formula & space group & system & functional & remark & result \\
\hline
D513 Ni2Al3(11-20) / 3 O atoms per nm² / D513 Ni2Al3(11-20) junction & - & layers listed bottom to top, close-packed directions aligned & r2SCAN meta-GGA & an idealized interface & shortest O-Al distance 1.90 Å; shortest O-Ni distance 3.19 Å \\
O interstitial at the Σ3 (111)[1-10] symmetric tilt grain boundary of CsCl-type RuAl & - & 1.62 solute atoms/nm² & r2SCAN meta-GGA & - & shortest O-Al distance 1.88 Å; shortest O-Ru distance 2.33 Å; Bader charge of the O solute -1.57 e; expansion normal to the boundary, relative to the clean one 0.02 Å \\
Al$_{2}$Cu & I4/mcm & Mo_Al + O_i defect complex, θ phase structure, 96-site supercell, 3.68 Å apart, sharing 1 host neighbour, O beside 4 Al & r2SCAN meta-GGA & - & shortest O-Al distance 1.91 Å \\
Al & Fm-3m & Ti-O pair (Ti on Al's site and interstitial O), 108-site supercell, 2.04 Å apart, sharing 3 host neighbours, O beside 3 Al & r2SCAN meta-GGA & - & shortest O-Al distance 1.83 Å \\
O at the Σ75 (3 -4 0)/(2 -11 10) 52.2° asymmetric GB in CsCl-type NiAl & - & lowest-energy solute arrangement identified, 3.25 per nm² & r2SCAN meta-GGA & a lower structure may exist; may depend on the cell's size & shortest O-Al distance 1.79 Å; mean Voronoi volume of the O solute atoms 11.6 Å³ \\